Simulation summary

Task: estimate the HSE06 result for CsSc<sub>3</sub>Ta<sub>2</sub>W<sub>2</sub>O<sub>16</sub> (C2/c).
Answer: calculated minimum vertical gap between the valence and conduction bands 4.94 eV and density ρ 6.71 g/cm3

Q: What does r2SCAN+rVV10 give for the (0001) face of Ga<sub>2</sub>O<sub>3</sub> (R-3m)?
A: The semi-local DFT ionization potential (IP) is 8.68 eV and the E<sub>vac</sub> − E<sub>CBM</sub> (semilocal DFT) is 7.24 eV.
Experiment gives Ga2O3 (C2/m) an electron affinity of 4 eV.

Q: What does r2SCAN+rVV10 give for Li<sub>2</sub>NdCuOTeS (Pmmn) (remark: 4f moments left out)?
A: The net magnetization is 0.0 μB/atom.

Task: estimate the r2SCAN result for Sc2Mg2Zr4Nb2Al9 (R-3m).
Answer: formation enthalpy -0.4 eV/atom

Q: What does r2SCAN give for K<sub>2</sub>PtAu<sub>3</sub> (R-3m)?
A: The net magnetization is 0.0 μB/atom.

Q: What does r2SCAN give for the (010) face of W<sub>2</sub>AlGeSi<sub>2</sub> (Aem2)?
A: The workfunction is 4.2 eV.

Task: estimate the r2SCAN result for Zn<sub>3</sub>Sc<sub>3</sub>N<sub>5</sub> (P6<sub>3</sub>/mmc).
Answer: density ρ 5.32 g/cm3, E<sub>hull</sub> (compound itself excluded from the hull) 10 meV atom⁻¹ and crystal binding energy relative to isolated atoms 4.86 eV/atom

Task: estimate the r2SCAN result for the (111) face of CaHf<sub>2</sub>ZrN<sub>4</sub> (P2/m).
Answer: surface energy 1.4 J/m²

Task: estimate the HSE06 result for LaOSe (Cmce).
Answer: cell volume per atom 21 Å3/atom

Q: What does PBE0 give for Sr2ZnWO6 (P21/c)?
A: The net magnetization is 0.0 μB/atom.

Task: estimate the r2SCAN+rVV10 result for CuHg<sub>32</sub>Be<sub>6</sub>SbSe<sub>40</sub> (P2) (treated as non-magnetic).
Answer: cell volume per atom 26 Å3/atom

Task: estimate the PBEsol result for KTlLa4O4Te3 (I4mm).
Answer: modulus of rigidity 22 GPa and modulus of elasticity 56 GPa

Task: estimate the r2SCAN+rVV10 result for Bi<sub>23</sub>MoSbAs<sub>7</sub>Te<sub>24</sub> (Cm) (remark: the magnetic order is undecided).
Answer: net magnetization 0.1 μB/atom

Q: What does r2SCAN+rVV10 give for Cs<sub>2</sub>Ca<sub>6</sub>Au<sub>2</sub>PbSb<sub>3</sub> (I4mm)?
A: The density ρ is 5.31 g/cm3, the E<sub>hull</sub> (compound itself excluded from the hull) is 47 meV atom⁻¹, the crystal binding energy relative to isolated atoms is 3.34 eV/atom and the density of states at the Fermi level is 0.08 per eV per atom.

Q: What does r2SCAN give for the (112) surface of ThCr2Si2-type BaPd2As2 (I4/mmm)?
A: The surface energy is 0.6 J/m².

Task: estimate the r2SCAN+U result for CrMoO<sub>4</sub> (P-42<sub>1</sub>m).
Answer: bulk modulus B<sub>0</sub> 234 GPa

Q: What does vdW-DF3-opt2 give for Pd2S3 (Pmmn)?
A: The cell volume per atom is 21 Å3/atom.

Task: estimate the r2SCAN result for Zn<sub>2</sub>TiGeN<sub>4</sub> (I-4).
Answer: net magnetization 0.0 μB/atom

Task: estimate the r2SCAN+rVV10 result for the (010) face of YGaS<sub>3</sub> (Ama2).
Answer: E<sub>vac</sub> − E<sub>VBM</sub> 7.1 eV

Task: estimate the r2SCAN result for Ta<sub>3</sub>Re<sub>2</sub>Au<sub>2</sub> (I4/mmm).
Answer: formation enthalpy -0.3 eV/atom

Task: estimate the r2SCAN result for Cu7HfTa7TcN16 (C2/m).
Answer: formation enthalpy -0.7 eV/atom

Task: estimate the the study of a defect (r2SCAN, against HSE06's band edges) result for Cu<sub>i</sub> in Ca<sub>2</sub>HfTiO<sub>6</sub> (P2<sub>1</sub>/c).
Answer: mid-gap defect formation energy in the most favourable chemical-potential limit 2.62 eV and Cu_i formation energy (E<sub>F</sub> at midgap, elemental Cu reference) 2.62 eV

Task: estimate the r2SCAN+rVV10 result for Ga<sub>8</sub>Se<sub>9</sub> (P3m1).
Answer: formation enthalpy -0.7 eV/atom

Task: estimate the r2SCAN result for Gd<sub>2</sub>MoO<sub>6</sub> (I4<sub>1</sub>/acd).
Answer: mean specific surface energy of the Wulff polyhedron 0.72 J/m², area fraction of the dominant facet family in the Wulff shape 86 %, Wulff shape flatness 1.02, degree of elongation of the equilibrium particle shape 1, sphericity of the equilibrium crystal shape 0.88 and formation energy E<sub>f</sub> of 5 nm NPs -3.056 eV/atom